DFT results

formula  space group  system  theory  enthalpy difference with respect to the Cmce structure [meV per atom]
CO₂  P4₂/mnm  external pressure of 6 GPa  r²SCAN+rVV10  -1.210